Calculated properties

[PBE0-D3(BJ)//ωB97X-D3(BJ)] Cl-loss channel forming PbOCl⁻ in DEA to gaseous PbOCl2 (remark: not checked against measurements): thermochemical threshold energy at 0 K = -1.30 eV
[ωB97M-V//ωB97X-D3(BJ)] the gas-phase dissociative ionization e⁻ + SnF(NH2)3 → SnF(NH2)2⁺ + NH2 + 2 e⁻ (remark: not checked against measurements): thermochemical threshold energy at 0 K = 10.68 eV
[B2GP-PLYP-D3(BJ)//ωB97X-D3(BJ)] Br-loss channel forming SbFBr⁻ in DEA to gaseous SbFBr2 (remark: not checked against measurements; a ground state's spin is unsure): thermochemical threshold energy at 0 K = 1.22 eV
[CCSD(T)//ωB97X-D3(BJ)] gas-phase ion-pair dissociation e⁻ + BHCl → BH⁺ + Cl⁻ + e⁻ (remark: not checked against measurements): thermochemical threshold energy at 0 K = 10.54 eV
[PBE0-D3(BJ)//ωB97X-D3(BJ)] the gas-phase dissociative electron attachment e⁻ + Cu(NMe2)2 → Cu(NMe2)⁻ + NMe2 (remark: not checked against measurements): thermochemical threshold energy at 0 K = 1.78 eV
[B2GP-PLYP-D3(BJ)//ωB97X-D3(BJ)] gas-phase dissociative electron attachment e⁻ + Zn(MeCp) → Zn + MeCp⁻ (remark: not checked against measurements): thermochemical threshold energy at 0 K = -1.03 eV
[r2SCAN-D4//ωB97X-D3(BJ)] gas-phase dissociative electron attachment e⁻ + InMe2(O2CH) → InMe(O2CH) + CH3⁻ (remark: not checked against measurements): thermochemical threshold energy at 0 K = 2.62 eV
[B2GP-PLYP-D3(BJ)//ωB97X-D3(BJ)] the gas-phase dissociative electron attachment e⁻ + ZnClI → ZnI⁻ + Cl (remark: not checked against measurements): thermochemical threshold energy at 0 K = 1.97 eV
[PBE0-D3(BJ)//ωB97X-D3(BJ)] dissociative ionization of gaseous SnH3(SiH3) to SnH3⁺ + SiH3 + 2e⁻ by electron impact (remark: not checked against measurements): thermochemical threshold energy at 0 K = 10.41 eV
[CCSD(T)//ωB97X-D3(BJ)] dissociative electron attachment to gas-phase MnO(OH)2 producing MnO(OH)⁻ and OH (remark: not checked against measurements; some of this molecule's thresholds have a large triples correction; spin-contaminated): thermochemical threshold energy at 0 K = 1.31 eV
[r2SCAN-D4//ωB97X-D3(BJ)] the gas-phase dissociative ionization e⁻ + SnCl3(OAc) → SnCl2(OAc)⁺ + Cl + 2 e⁻ (remark: not checked against measurements): thermochemical threshold energy at 0 K = 11.16 eV
[ωB97M-V//ωB97X-D3(BJ)] the gas-phase dissociative ionization e⁻ + SiHMe2 → SiHMe + CH3⁺ + 2 e⁻ (remark: not checked against measurements): thermochemical threshold energy at 0 K = 12.37 eV
[PBE0-D3(BJ)//ωB97X-D3(BJ)] AsI + O⁻ channel of DEA to gaseous AsOI (remark: not checked against measurements): thermochemical threshold energy at 0 K = 3.44 eV
[r2SCAN-D4//ωB97X-D3(BJ)] gas-phase ion-pair formation e⁻ + Ga(NHMe) → Ga⁺ + NHMe⁻ + e⁻ (remark: not checked against measurements): thermochemical threshold energy at 0 K = 9.12 eV
[r2SCAN-D4//ωB97X-D3(BJ)] the gas-phase dissociative ionization e⁻ + W(C6H6)2 → W(C6H6) + C6H6⁺ + 2 e⁻ (remark: not checked against measurements; a ground state's spin is unsure): thermochemical threshold energy at 0 K = 13.10 eV
[B2GP-PLYP-D3(BJ)//ωB97X-D3(BJ)] gas-phase dissociative electron attachment e⁻ + toluene → C7H7 (SMILES Cc1[c]cccc1) + H⁻ (remark: not checked against measurements): thermochemical threshold energy at 0 K = 4.26 eV
[ωB97M-V//ωB97X-D3(BJ)] MgBr + Cl⁻ channel of DEA to gaseous MgClBr (remark: not checked against measurements): thermochemical threshold energy at 0 K = 1.19 eV
[CCSD(T)//ωB97X-D3(BJ)] gas-phase electron–H2CN collision process yielding the CH2⁺ fragment ion, a neutral N atom and 2 free electrons, parent molecule: methaniminyl radical (remark: not checked against measurements): thermochemical threshold energy at 0 K = 16.64 eV
[r2SCAN-D4//ωB97X-D3(BJ)] gas-phase dissociative ionization e⁻ + GaMe2(nBu) → GaMe(nBu)⁺ + CH3 + 2 e⁻ (remark: not checked against measurements): thermochemical threshold energy at 0 K = 8.59 eV
[r2SCAN-D4//ωB97X-D3(BJ)] the gas-phase dissociative electron attachment e⁻ + IrS2 → IrS + S⁻ (remark: not checked against measurements): thermochemical threshold energy at 0 K = 2.30 eV
[ωB97M-V//ωB97X-D3(BJ)] I-loss channel forming SiFClBr⁻ in DEA to gaseous SiFClBrI (remark: not checked against measurements): thermochemical threshold energy at 0 K = 0.13 eV
[CCSD(T)//ωB97X-D3(BJ)] gas-phase dissociative electron attachment e⁻ + Al(allyl)Me2 → Al(allyl)Me + CH3⁻ (remark: not checked against measurements): thermochemical threshold energy at 0 K = 3.37 eV
[ωB97M-V//ωB97X-D3(BJ)] gas-phase electron–WOI2 collision process yielding the WOI⁺ fragment ion, a neutral I atom and 2 free electrons (remark: not checked against measurements): thermochemical threshold energy at 0 K = 11.52 eV
[B2GP-PLYP-D3(BJ)//ωB97X-D3(BJ)] gas-phase dissociative ionization e⁻ + Ta(NtBu)(OH)3 → Ta(OH)3⁺ + NtBu + 2 e⁻ (remark: not checked against measurements): thermochemical threshold energy at 0 K = 12.38 eV